DFT results

We ran hybrid DFT (HSE06) on tetragonal BeCdSi2P4 in I-4, No. 82 and found that its theoretical least direct gap is 2.07 eV, its density is 3.32 g/cm³ and its energy above competing phases is 51 meV/atom.